Computed values

Crystal, Case, Theory, Remark, Result
amorphous 2:1:2 indium-gallium-zinc oxide, "O atom (bonded to 2 In and 2 Zn at 2.02 to 2.14 Å), defect-free, melt-quenched sample 3", HSE06 on r²SCAN geometries, such values missed their lab check; a learned potential made the glass, ¹⁷O C_Q -1.55 MHz
amorphous InGaZnO4 of low density (5.24 g/cm³), "O atom (neighbours Ga at 1.82 Å (which has 4 O), Zn at 1.94 Å (3 O), Zn at 1.96 Å (4 O); 2.62 Å from the defect) at interstitial H (charge -1; as H on metal; nearest metals Zn at 1.7 Å, Zn at 1.8 Å, Zn at 2.9 Å, In at 3.0 Å and Ga at 3.6 Å)", r²SCAN, "such values missed their lab check; a learned potential made the glass; usually not the lowest form at this charge; includes a lasting rearrangement of the glass; the sign means little, as η is near 1", ¹⁷O C_Q 3.82 MHz; EFG asymmetry parameter η 0.90
amorphous 1:2:1 indium-gallium-zinc oxide, "O atom (bonded to 2 In and 2 Ga at 1.92 to 2.42 Å), defect-free, melt-quenched sample 4", LAK on r²SCAN geometries, such values missed their lab check; a learned potential made the glass, ¹⁷O C_Q -2.71 MHz
amorphous GaZnO_x (Ga/Zn = 2/1), "O atom (of a hydroxyl; neighbours Ga at 1.98 Å (which has 4 O), Zn at 2.04 Å (4 O), Zn at 2.05 Å (4 O); H at 0.974 Å; 0.97 Å from the defect) at an O vacancy holding two H (charge +2; as one H on metal and a hydroxyl; the missing O was bonded to 3 Ga; nearest metals Ga at 1.6 Å, Ga at 2.0 Å, Ga at 2.3 Å, Zn at 3.1 Å and Ga at 3.2 Å)", HSE06 on r²SCAN geometries, such values missed their lab check; a learned potential made the glass, ¹⁷O C_Q -5.94 MHz; EFG asymmetry parameter η 0.69
amorphous 4:2:3 indium-gallium-zinc oxide, "O atom (bonded to 2 In, 1 Ga and 1 Zn at 1.83 to 2.35 Å), defect-free, melt-quenched sample 3", LAK on r²SCAN geometries, such values missed their lab check; a learned potential made the glass, ¹⁷O C_Q -2.14 MHz
amorphous GaZnO_x (Ga/Zn = 1/5), "O atom (bonded to 1 Ga and 3 Zn; 3.40 Å from the defect) at interstitial H (charge +1; as a hydroxyl; nearest metals Zn at 2.3 Å, Zn at 2.4 Å, Zn at 2.5 Å, Zn at 2.7 Å and Zn at 3.0 Å)", r²SCAN, such values missed their lab check; a learned potential made the glass, ¹⁷O C_Q -3.89 MHz; EFG asymmetry parameter η 0.31
amorphous 4:1:1 indium-gallium-zinc oxide, "O atom (bonded to 3 In and 1 Zn; 2.68 Å from the defect) at interstitial H (charge -1; as H on metal; nearest metals In at 1.9 Å, Zn at 2.0 Å, In at 2.0 Å, Ga at 3.2 Å and In at 3.5 Å)", HSE06 on r²SCAN geometries, such values missed their lab check; a learned potential made the glass; usually not the lowest form at this charge, ¹⁷O C_Q 2.81 MHz
amorphous InGaO_x (In/Ga = 1/5), "O atom (bonded to 1 In and 2 Ga; 3.43 Å from the defect) at an O vacancy (charge +2; the missing O was bonded to 1 In and 2 Ga; nearest metals Ga at 2.0 Å, In at 2.4 Å, Ga at 2.5 Å, Ga at 3.4 Å and Ga at 3.7 Å)", HSE06 on r²SCAN geometries, such values missed their lab check; a learned potential made the glass; the structure isn't a minimum in HSE06; includes a lasting rearrangement of the glass, ¹⁷O C_Q 4.51 MHz